Calculated properties

| Crystal | Space group | Case | Functional | Electron effective mass m* [m_0] |
|---|---|---|---|---|
| monoclinic ZnCdCl<sub>2</sub>Br<sub>2</sub> | Cm | free-standing 2D crystal, 2 ML | PBE+D3(BJ) | 0.35 |